Computed values

[DFT (r2SCAN)] Y5Au2Sb [I4/mcm], 121Sb Mössbauer spectrum: isomer shift against InSb (Sb) = 1.69 mm/s, quadrupole coupling (Sb) = 2.12 mm/s, field gradient Vzz (Sb) = -4.84 ×10²¹ V/m², field gradient's asymmetry (Sb) = 0.00
[r²SCAN+rVV10] Ag2GeSbTe4 [P2/m, monoclinic], Mössbauer signal from 121Sb nuclei: isomer shift against InSb (Sb) = -4.88 mm/s, quadrupole coupling (Sb) = 0.51 mm/s, field gradient Vzz (Sb) = -1.17 ×10²¹ V/m², field gradient's asymmetry (Sb) = 0.73
[DFT (r2SCAN)] Ti5SiSb2 [I4/mcm, tetragonal], Mössbauer signal from 121Sb nuclei: isomer shift against InSb (Sb) = 2.26 mm/s, quadrupole coupling (Sb) = -5.52 mm/s, field gradient Vzz (Sb) = 12.6 ×10²¹ V/m², field gradient's asymmetry (Sb) = 0.88
[r²SCAN+rVV10] lanthanum ruthenium antimonide La3RuSb [Pnma, orthorhombic], Mössbauer signal from 121Sb nuclei: isomer shift against InSb (Sb) = 1.33 mm/s, quadrupole coupling (Sb) = 0.58 mm/s, field gradient Vzz (Sb) = -1.33 ×10²¹ V/m², field gradient's asymmetry (Sb) = 0.38
[DFT (r2SCAN)] Zr2CSb [P63/mmc, hexagonal], Mössbauer signal from 121Sb nuclei: isomer shift against InSb (Sb) = 0.30 mm/s, quadrupole coupling (Sb) = 9.16 mm/s, field gradient Vzz (Sb) = -20.9 ×10²¹ V/m², field gradient's asymmetry (Sb) = 0.00
[r²SCAN+rVV10] BaThSb2 [R-3m], 121Sb Mössbauer spectrum: isomer shift against InSb (Sb) = 1.06 mm/s, quadrupole coupling (Sb) = -0.33 mm/s, field gradient Vzz (Sb) = 0.76 ×10²¹ V/m², field gradient's asymmetry (Sb) = 0.00
[DFT (r2SCAN)] CuNa2SbS3 [P21/c, monoclinic], Mössbauer signal from 121Sb nuclei: isomer shift against InSb (Sb) = -2.39 mm/s, quadrupole coupling (Sb) = 11.09 mm/s, field gradient Vzz (Sb) = -25.3 ×10²¹ V/m², field gradient's asymmetry (Sb) = 0.17
[DFT (r2SCAN)] Cu2SbSe4 [P-42m], 121Sb Mössbauer spectrum: isomer shift against InSb (Sb) = -0.57 mm/s, quadrupole coupling (Sb) = 0.62 mm/s, field gradient Vzz (Sb) = -1.41 ×10²¹ V/m², field gradient's asymmetry (Sb) = 0.00
[DFT (r2SCAN)] RuCa2SbO6 [P21/c, monoclinic], Mössbauer signal from 121Sb nuclei: isomer shift against InSb (Sb) = 7.06 mm/s, quadrupole coupling (Sb) = 1.70 mm/s, field gradient Vzz (Sb) = -3.88 ×10²¹ V/m², field gradient's asymmetry (Sb) = 0.74
[DFT (r2SCAN)] ScSbO4 [Cmmm, orthorhombic], Mössbauer signal from 121Sb nuclei: isomer shift against InSb (Sb) = 8.11 mm/s, quadrupole coupling (Sb) = -5.36 mm/s, field gradient Vzz (Sb) = 12.2 ×10²¹ V/m², field gradient's asymmetry (Sb) = 0.93
[DFT (r2SCAN)] La5Pt2Sb [I4/mcm], 121Sb Mössbauer spectrum: isomer shift against InSb (Sb) = 1.41 mm/s, quadrupole coupling (Sb) = 0.70 mm/s, field gradient Vzz (Sb) = -1.59 ×10²¹ V/m², field gradient's asymmetry (Sb) = 0.00
[DFT (r2SCAN)] niobium antimonide Nb5Sb4 [I4/m, tetragonal], Mössbauer signal from 121Sb nuclei: isomer shift against InSb (Sb) = 0.51 mm/s, quadrupole coupling (Sb) = 6.61 mm/s, field gradient Vzz (Sb) = -15.1 ×10²¹ V/m², field gradient's asymmetry (Sb) = 0.15
[DFT (r2SCAN)] hafnium palladium bismuth antimonide Hf3Pd4Bi2Sb2 [I-42m, tetragonal], Mössbauer signal from 121Sb nuclei: isomer shift against InSb (Sb) = 1.85 mm/s, quadrupole coupling (Sb) = 3.03 mm/s, field gradient Vzz (Sb) = -6.92 ×10²¹ V/m², field gradient's asymmetry (Sb) = 0.17
[r²SCAN+rVV10] FeSb2F8 [P-1, triclinic], Mössbauer signal from 121Sb nuclei: isomer shift against InSb (Sb) = -7.43 mm/s, quadrupole coupling (Sb) = 13.71 mm/s, field gradient Vzz (Sb) = -31.3 ×10²¹ V/m², field gradient's asymmetry (Sb) = 0.11
[DFT (r2SCAN)] SrLiSbS3 [P21/c, monoclinic], Mössbauer signal from 121Sb nuclei: isomer shift against InSb (Sb) = -3.89 mm/s, quadrupole coupling (Sb) = 10.43 mm/s, field gradient Vzz (Sb) = -23.8 ×10²¹ V/m², field gradient's asymmetry (Sb) = 0.34
[r²SCAN+rVV10] barium strontium gold antimonide BaSrAuSb [F-43m, cubic], Mössbauer signal from 121Sb nuclei: isomer shift against InSb (Sb) = 0.84 mm/s, quadrupole coupling (Sb) = 0.00 mm/s
[r²SCAN+rVV10] NiSbO2Cl [P21/m, monoclinic], Mössbauer signal from 121Sb nuclei: isomer shift against InSb (Sb) = -5.72 mm/s, quadrupole coupling (Sb) = 13.86 mm/s, field gradient Vzz (Sb) = -31.6 ×10²¹ V/m², field gradient's asymmetry (Sb) = 0.31
[DFT (r2SCAN)] magnesium platinum antimonide Mg2Pt5Sb [Pbam, orthorhombic], Mössbauer signal from 121Sb nuclei: isomer shift against InSb (Sb) = 2.55 mm/s, quadrupole coupling (Sb) = -3.09 mm/s, field gradient Vzz (Sb) = 7.06 ×10²¹ V/m², field gradient's asymmetry (Sb) = 0.14
[DFT (r2SCAN)] VSb2F8 [C2/c], 121Sb Mössbauer spectrum: isomer shift against InSb (Sb) = -5.69 mm/s, quadrupole coupling (Sb) = 15.84 mm/s, field gradient Vzz (Sb) = -36.1 ×10²¹ V/m², field gradient's asymmetry (Sb) = 0.04
[DFT (r2SCAN)] CaPdSb [Pnma], 121Sb Mössbauer spectrum: isomer shift against InSb (Sb) = 1.41 mm/s, quadrupole coupling (Sb) = -4.90 mm/s, field gradient Vzz (Sb) = 11.2 ×10²¹ V/m², field gradient's asymmetry (Sb) = 0.15
[r²SCAN+rVV10] Ba3Sb [Pnma], 121Sb Mössbauer spectrum: isomer shift against InSb (Sb) = 1.04 mm/s, quadrupole coupling (Sb) = 2.82 mm/s, field gradient Vzz (Sb) = -6.44 ×10²¹ V/m², field gradient's asymmetry (Sb) = 0.82
[DFT (r2SCAN)] Ti5GeSb3 [P63/mcm, hexagonal], Mössbauer signal from 121Sb nuclei: isomer shift against InSb (Sb) = 1.81 mm/s, quadrupole coupling (Sb) = 3.69 mm/s, field gradient Vzz (Sb) = -8.41 ×10²¹ V/m², field gradient's asymmetry (Sb) = 0.96
[r²SCAN+rVV10] cesium rubidium bismuth antimonide Cs4Rb2BiSb [P-6m2, hexagonal], Mössbauer signal from 121Sb nuclei: isomer shift against InSb (Sb) = 0.72 mm/s, quadrupole coupling (Sb) = -0.20 mm/s, field gradient Vzz (Sb) = 0.46 ×10²¹ V/m², field gradient's asymmetry (Sb) = 0.00
[r²SCAN+rVV10] La5SbTe4 [I4/mmm, tetragonal], Mössbauer signal from 121Sb nuclei: isomer shift against InSb (Sb) = 1.16 mm/s, quadrupole coupling (Sb) = 0.29 mm/s, field gradient Vzz (Sb) = -0.66 ×10²¹ V/m², field gradient's asymmetry (Sb) = 0.00